DFT results

Within r2SCAN+rVV10, LaCu2Sb2O4S2 in I4/mmm, tetragonal is found to have an interband contribution to ε_2 at 0.5 eV of 8.5, an interband contribution to ε_2 at 0.75 eV of 0.55, an interband contribution to ε_2 at 1 eV of 0.86, an interband contribution to ε_2 at 1.25 eV of 1.9, an interband contribution to ε_2 at 1.5 eV of 1.7 and an interband contribution to ε_2 at 2 eV of 3.3.

Zr2MnCoIr2Al2 in P-4m2, tetragonal was studied in r²SCAN, where its interband contribution to ε_2 at 3 eV equals 18 and its interband contribution to ε_2 at 5 eV equals 13.

SrRhPb in C2/m, monoclinic was studied in r²SCAN, where its interband contribution to ε_2 at 0.5 eV equals 26, its interband contribution to ε_2 at 0.75 eV equals 27, its interband contribution to ε_2 at 1 eV equals 26, its interband contribution to ε_2 at 1.25 eV equals 22, its interband contribution to ε_2 at 1.5 eV equals 22 and its interband contribution to ε_2 at 2 eV equals 15.

Within r²SCAN, CaAg3Ga2 in Cmmm, orthorhombic is found to have an interband contribution to ε_2 at 3 eV of 8.8 and an interband contribution to ε_2 at 5 eV of 4.7.

Within r²SCAN, Ni4AlGe in Pmc21, orthorhombic is found to have an interband contribution to ε_2 at 0.5 eV of 104, an interband contribution to ε_2 at 0.75 eV of 77, an interband contribution to ε_2 at 1 eV of 47, an interband contribution to ε_2 at 1.25 eV of 31, an interband contribution to ε_2 at 1.5 eV of 25 and an interband contribution to ε_2 at 2 eV of 17.

Within r²SCAN, Pd4Au2Bi3 in C2/m, monoclinic is found to have an interband contribution to ε_2 at 0.5 eV of 85, an interband contribution to ε_2 at 0.75 eV of 64, an interband contribution to ε_2 at 1 eV of 44, an interband contribution to ε_2 at 1.25 eV of 37, an interband contribution to ε_2 at 1.5 eV of 35 and an interband contribution to ε_2 at 2 eV of 22.

CoZn4 in I4/m was studied in r²SCAN, where its interband contribution to ε_2 at 3 eV equals 20 and its interband contribution to ε_2 at 5 eV equals 7.3.

ZrCuIn in P63mc, hexagonal was studied in r²SCAN, where its interband contribution to ε_2 at 0.5 eV equals 9.8, its interband contribution to ε_2 at 0.75 eV equals 36, its interband contribution to ε_2 at 1 eV equals 26, its interband contribution to ε_2 at 1.25 eV equals 28, its interband contribution to ε_2 at 1.5 eV equals 27 and its interband contribution to ε_2 at 2 eV equals 18.

Y3Pt2Au in Cmmm, orthorhombic was studied in r²SCAN, where its interband contribution to ε_2 at 3 eV equals 6.3 and its interband contribution to ε_2 at 5 eV equals 12.

Within r²SCAN, La2IrPdZn in P4/nmm is found to have an interband contribution to ε_2 at 3 eV of 15 and an interband contribution to ε_2 at 5 eV of 6.8.

Within r²SCAN, Hf2Ni2Cu in Immm, orthorhombic is found to have an interband contribution to ε_2 at 3 eV of 14 and an interband contribution to ε_2 at 5 eV of 7.9.

V5Mo4Au in P4/mmm, tetragonal was studied in r²SCAN, where its interband contribution to ε_2 at 3 eV equals 22 and its interband contribution to ε_2 at 5 eV equals 13.